rev-vdW-DF2 predicts that the O-transfer step from adsorbed IrO(CH₂CHCH₂) to the Ir(111) surface, IrO(CH₂CHCH₂)* → Ir(CH₂CHCH₂)* + O* has a breaking Ir-O bond distance at the TS of 2.43 Å, a magnitude of the imaginary vibrational wavenumber at the saddle point, slab kept rigid of 175 cm-1, a net atomic Bader charges summed over the adsorbate in the transition state of -0.46 e and a ΔE_ZPE‡ for the forward reaction of -0.01 eV.